Calculated properties

intermetallic MoNi$_{4}$Pt$_{3}$ [I4/mmm, tetragonal] was studied in DFT (r2SCAN), where its magnitude of e²qQ/h at the Ni site equals 4.21 MHz and its highest zero-field quadrupole resonance frequency of the Ni nuclei equals 2.17 MHz.